With HISS+SOC, we obtain for Cu2CdPbS4 (I-42m) (on the lattice of Cu2CdGeS4) a calculated lowest direct band-gap energy E_dir of 0.618 eV.
Calculations on ZnCu2GeTeSe3 (Cm) with HSE06 yield a calculated lowest direct band-gap energy E_dir of 0.706 eV and a hole effective mass mh* harmonically averaged over directions of 0.229 m_0.